First-principles data

When BiTlCs2Cl6 (Fm-3m, #225) is calculated with DFT-PBEsol, the cell length a is 11.30 Å, the density is 4.105 g/cm3 and the average nearest-neighbor distance is 2.978 Å. When GaInN2 (Cm, #8) ([001] axis strained uniaxially by -3%) is calculated with DFT-PBEsol, the cell length a is 12.31 Å, the unit-cell edge length b is 3.386 Å, the lattice constant c is 5.665 Å, the density is 6.705 g/cm3, the average nearest-neighbor distance is 1.991 Å and the d_min(In–first shell) is 2.100 Å.